Simulation summary

single W adatom on Ge-substituted Mo(110) (Ge in 1/4 of the top layer) by r²SCAN+rVV10 (remark: the added element's arrangement is assumed) → energy change for site exchange with a surface atom -2.215 eV